DFT results

zinc blende SiGe (F-43m), Si_i, an ordered alloy, charge +1, spin 1/2, about C1 symmetry, nucleus: Si with 4 Ge at 2.39 to 2.41 Å, 3.29 Å from the atom with the most spin
functional: HSE06
remark: this charge is never the stable one; sensitive to the k-mesh; the isotropic part lacks core polarization
isotropic ²⁹Si hyperfine coupling a: -19.4 MHz
axial ²⁹Si hyperfine coupling b (A∥ = a + 2b): 0.29 MHz